Q: What does DFT (LDA) give for Ca₂IrPt₃Al₄ (C222, No. 21)?
A: The density of states within about 0.4 eV of the Fermi level is 0.422 states/eV per atom.

Task: estimate the SG4 result for Pt₆PdAl (P4/mmm, No. 123).
Answer: density of states within about 0.4 eV of the Fermi level 0.926 states/eV per atom

Task: estimate the DFT (r2SCAN) result for the Zn_Si defect in trivanadium silicide (C2, No. 5) (on 1 of 8 sublattice sites).
Answer: density of states within about 0.4 eV of the Fermi level 0.889 states/eV per atom

Task: estimate the rev-vdW-DF2 result for La₆IrTe₂ (P31m, No. 157).
Answer: density of states within about 0.4 eV of the Fermi level 0.983 states/eV per atom

Q: What does DFT (PBEsol) give for the Sc_Ti defect (14-fold site) in ω-titanium (on 1 of 36 sublattice sites)?
A: The density of states within about 0.4 eV of the Fermi level is 1.120 states/eV per atom.

Q: What does r²SCAN+SOC give for Ba₂AgAu₄Sb₃ (C222, No. 21)?
A: The density of states within about 0.4 eV of the Fermi level is 0.294 states/eV per atom.

Task: estimate the HSE03 result for Pd2MnTe4 (I41/amd).
Answer: density of states within about 0.4 eV of the Fermi level 0.548 states/eV per atom, spin polarisation near the Fermi level -17.09 % and largest spin moment on one atom 4.470 μB

Q: What does rev-vdW-DF2 give for the neutral Va_Hf defect in ordered Hf₀.₅Ti₀.₅N (R3̄m, No. 166) (28-atom host supercell)?
A: The density of states within about 0.4 eV of the Fermi level is 0.296 states/eV per atom.

Task: estimate the hybrid DFT (HSE06) result for the Ni_Ir defect in ZrIrRhIn (I4̄m2, No. 119) (on 1 of 8 sublattice sites).
Answer: density of states within about 0.4 eV of the Fermi level 0.273 states/eV per atom

Q: What does DFT (PBEsol) give for the Zn_Au defect in BaAuCu (P6̄m2, No. 187) (on 1 of 8 sublattice sites) (remark: doubtful)?
A: The density of states within about 0.4 eV of the Fermi level is 0.437 states/eV per atom.

Q: What does HSEsol give for the Au_Rh defect in Sr₅RhAg₂ (P1̄, No. 2) (on 1 of 4 sublattice sites)?
A: The density of states within about 0.4 eV of the Fermi level is 0.531 states/eV per atom.

Q: What does hybrid DFT (HSE06) give for the Ag_Rh defect in Ca₂RhNiGe₂ (P4̄m2, No. 115) (on 1 of 4 sublattice sites)?
A: The density of states within about 0.4 eV of the Fermi level is 0.537 states/eV per atom.